Ag₂CdSnTe₄ (I4̄2m), uniaxial [001] strain of -2%; HSE06 hybrid DFT; E_onset (α = 10 μm⁻¹): 1.484 eV; reflectance at 589 nm: 27.07 %; n(589 nm): 2.788; extinction coefficient κ (λ = 589 nm): 0.970; n(193 nm): 1.665; extinction coefficient κ (λ = 193 nm): 2.044
CaFeBi₂O₆ (R3); PBEsol+SOC; total magnetic moment per atom: 0.20 μB/atom
NbAu₅ (Cmmm), +2% (001) biaxial strain; PET-OMat-S (machine-learned potential); V/N: 18.2 A^3/atom
Sn₂Ge₃Te₅ (R3̄m); PET-OMat-S (machine-learned potential); lowest zone-center optical phonon frequency (negative if imaginary): -78.73 cm-1